First-principles data

When the band of the Mo-N stretch of N bonded to two C and Mo (one mode per cell) at the reacting site after the step O-H* + Mo(NtBu)2(NMe2)2 → O-Mo(NtBu)2(NMe2)* + HNMe2 on α-cristobalite SiO2(101) surface with 4.9 single silanol groups per nm² (cell area 1.6 nm²) is calculated with rev-vdW-DF2 (remark: not checked against measurements; the product may have lower forms), the infrared intensity I⊥ (per cell, field perpendicular to the surface plane) is 0.0 km/mol.